Calculated properties

crystal & case & functional & result \\
\hline
pre-reaction complex of the gas-phase protolysis Sn(NH$_{2}$)Cl$_{3}$ + NH$_{3}$ → Sn(NH$_{2}$)$_{2}$Cl$_{2}$ + HCl & singlet state & ωB97X-D3(BJ) & entropy change from the isolated reactants at 298 K and 1 bar -144.7 J/(mol K); Hirshfeld fragment charge (first reactant) -0.25 e \\
pre-reaction complex of the gas-phase protolysis Hf(CH$_{3}$O)$_{4}$ + CH$_{3}$CH$_{2}$OH → Hf(CH$_{3}$CH$_{2}$O)(CH$_{3}$O)$_{3}$ + CH$_{3}$OH & singlet state & ωB97X-D3(BJ) & entropy change from the isolated reactants at 298 K and 1 bar -166.2 J/(mol K); Hirshfeld fragment charge (first reactant) -0.19 e \\
reactant complex of the gas-phase abstraction Ti(CH3CH(CH3)O)4 + CH3 → Ti(CH3CH(CH3)O)3(CH3C(CH3)O) + CH4 & spin doublet & ωB97X-D3(BJ) & entropy change from the isolated reactants at 298 K and 1 bar -104.6 J/(mol K); Hirshfeld fragment charge (first reactant) -0.01 e; total spin population on the atoms of the first reactant 0.04 \\
product complex of the gas-phase reaction Hf(MeCp)2(CH3)2 + Si(NH2)4 → Hf(MeCp)(CH3)2(NH2) + Si(NH2)3(cyclo[C(CH3)CHCHCHCH]) & singlet; second reactant: a molecular model of an amino group; surface modeled: silicon nitride & ωB97X-D3(BJ) & entropy change from the isolated reactants at 298 K and 1 bar -198.6 J/(mol K); r(Hf-N) for the shorter additional inter-reactant bond 2.40 Å; MBO(Hf–N) for the shorter additional inter-reactant bond 0.43; Hf–N bond length for the longer additional bond between the two reactants 2.41 Å; Hf-N Mayer bond index for the longer of the additional bonds between the reactant fragments 0.46; Hirshfeld fragment charge (first reactant) -0.18 e \\
intermediate of the gas-phase oxidative addition NbHCp2 + SiH4 → NbH2(SiH3)Cp2 & spin multiplicity 3, containing both old and new bonds & ωB97X-D3(BJ) & entropy change from the isolated reactants at 298 K and 1 bar -137.7 J/(mol K); length of the additional H-Si bond between the two reactants 1.73 Å; H-Si MBO (additional reactant–reactant bond) 0.42; Hirshfeld fragment charge (first reactant) 0.19 e; total spin population on the atoms of the first reactant 1.84 \\